| crystal | system | method | remark | ΔE vs. AbC AcB stacking [meV per unit cell] | van der Waals gap (distance between facing atomic planes) [Å] |
|---|---|---|---|---|---|
| two-layer HfS2 in antiparallel alignment with one layer translated half the way from AbC AcB to AbC BaC stacking | sites lettered from the bottom, anions in capitals | DFT-LDA | not checked against measurements | 10.53 | 2.977 |